Computed values

* H interstitial defect in a low-density amorphous InGaZnO4 network (5.24 g cm⁻³), Δμ = 0 relative to ½H2, EF = CBM, sample 3 with 168 atoms: r2SCAN (remark: a learned potential made the glass; not checked against measurements) min. E_f over sites (charge state +1) -1.27 eV, E_form at the most stable site (q = -1, hydride only for q = -1) 0.39 eV, lowest formation energy over all sites for a hydroxyl next to two trapped electrons at charge -1 -0.41 eV